Computed values

formula; space group; functional; remark; conduction-band effective mass [m_0]
HgLi₂SiS₃Te; Cm; mBEEF; doubtful; 0.25
Sc2MgSe4; R3m; r²SCAN+D3(BJ)-ATM; -; 1.09
HfBi₂SrO₆; R3; DFT (PBEsol); -; 0.90
MgK₂GeS₄; I4̄2m; DFT (PBEsol); -; 0.66
InAlPSb; Cm; DFT (PBEsol); -; 0.09
KRbP₂F₈; C2; DFT (PBEsol); -; 1.72
AlRhZrSr; F4̄3m; WC; doubtful; 0.23
Be₂Li₂PSb; P4mm; DFT (PBEsol); -; 0.31
ZrHfS₃Se; Pm; GLLB-SC; doubtful; 0.70
HgMg₅Se₄Te₂; P3m1; hybrid DFT (HSE06); -; 0.17
GaTlLi₂Te₄; I4̄; r²SCAN+D3(BJ); -; 0.46
HgCd₂Mg₂Te₅; R3m; PBEsol+U; -; 0.06